Simulation summary

Pd replacing Pt (12-fold site) in tetragonal Pt₅CrAs (P4/mmm) (1 in 20) was studied in r²SCAN, where its electronic density of states near the Fermi level (within about 0.4 eV) equals 0.634 states/eV per atom, its DOS spin polarization near EF equals 62.45 %, its total magnetic moment per cell equals 13.42 μ_B and its largest atomic spin magnetic moment equals 3.282 μ_B.
Within HSE12s, a rhombohedral GaZn₈Ni₆(101̄1) slab (R3̄) (11.1 Å film) (remark: doubtful: it includes the strain energy of another functional's geometry) is found to have an E_surf of 1.36 J m⁻².